DFT results

At the r2SCAN ΔSCF on r2SCAN+rVV10 geometries level, a C atom (bonded to O and W, and to 3 Mo of the surface; C-O 1.36 Å, C-W 2.46 Å, C-surface Mo 2.03 to 2.30 Å; one of 2 alike) of intact adsorbed W(CO)6 on pristine Mo(110) (at a coverage of 0.89/nm²) (remark: its lab check passed, but had no case like this; partly dissociated, with a bond stretched by over 18%) shows a C 1s core-electron binding energy (CEBE) from E_F on a scale anchored to one measured line of 284.26 eV.
According to TASK, V_Si near the fully strained Si0.75Ge0.25/Si(001) heterointerface (4.8 Å deep in Si0.75Ge0.25, measured from interface 1, 4-fold coordinated by Si) (remark: one site in one model; one charge is only metastable; the defect moves or rebonds away from this site; the same calculation in HSE06 missed its lab check) has an E_t − E_v (+2/+1), Si0.75Ge0.25 of -0.29 eV.
According to rev-vdW-DF2, SiMe2(NMe2)2 adsorbed on Co(0001), with a full layer of H in fcc hollows (coverage 1.19 per nm², reacted: SiC6H19N2 (with H from the surface, unbound)) (remark: not checked against measurements; other products may be lower) has a reaction energy for chemisorption from the gas, with reaction at the surface (negative = exothermic) of -0.59 eV.
At the transition-state theory on HSE06-D3(BJ)//r2SCAN+rVV10 level, the reaction [C2H3O2]* + Hf(NMe2)4 → NMe2* + [C2H3O2]Hf(NMe2)3 (Hf(NMe2)4 = tetrakis(dimethylamido)hafnium) at a full inhibitor layer of acetic acid (bound by AcOH + OH* → C2H3O2* + H2O; 3.4 per nm²) on amorphous SiO2 surface bearing 4.1 OH groups per nm² (1.45 nm² supercell, gas pressure 10 Pa) (remark: not checked against measurements; from a constrained structure, not a true saddle; one patch of a glass that a learned potential made; the slab has a lower form; with estimated vibrations) shows an Arrhenius activation energy of the reaction from the adsorbed state at 250 °C of 0.23 eV, a log10 of the rate constant from the adsorbed state in s⁻¹ at 250 °C of 10.8, a log10 of the rate constant of the reverse reaction in s⁻¹ at 250 °C of 3.3 and a decadic logarithm of the reaction probability per incident molecule at 250 °C of -3.2.
At the HSE06 ΔSCF on r2SCAN geometries level, Ge incorporated on the Hf sublattice (Ge_Hf) in hafnon (hafnium silicate) (charge 0, atom: O with 1 Si at 1.66 Å, 1 Ge at 1.92 Å and 1 Hf at 2.35 Å, 1.9 Å from the defect) (remark: such values missed their lab check) shows an O 1s core-electron binding energy shift (ΔCEBE) relative to the pristine lattice of 0.43 eV.
At the LDA level, cation-deficient wurtzite AlN with 6.25% of cation sites vacant to compensate Zr on 18.8% of cation sites (fully relaxed Al36Zr9N48 supercell, one special quasi-random structure) shows a longitudinal acoustic velocity along c (open circuit) of 8.38 km/s.
At the PBE0-D3(BJ)//ωB97X-D3(BJ) level, the gas-phase oxidative addition IrCp + H2 → IrH2Cp (remark: the same calculation in ωB97M-V missed its lab check on activation energies; a lower saddle may exist; strong spin-orbit coupling is left out) shows a Δ‡H at 298 K (triplet PES, referenced to separated reactants) of -2.6 kJ mol⁻¹.
According to r2SCAN ΔSCF on r2SCAN+rVV10 geometries, a surface N atom (bonded to 2 H and Al, and to Al of the adsorbate; donating an H bond to N; level with the adsorbate-free surface's top heavy atom; one of 3 alike) beside intact adsorbed AlCl3 on AlN(0001) slab with a mixed top termination of 75% Al–NH2 and 25% Al–NH3 (at a coverage of 1.00/nm²) (remark: its lab check passed, but had no case like this; the slab has an unscreened polarization field; the slab's own field lowers the top's lines by roughly 0.55 eV against the substrate's) has a N 1s BE (vs. E_vac of the adsorbate-free surface, one-point calibration to experiment) of 401.95 eV, a nitrogen 1s core-electron binding energy shift (ΔCEBE) from the same level in the substrate of 1.25 eV and an initial-state term of ΔE_B(N 1s) relative to the substrate line of 0.28 eV.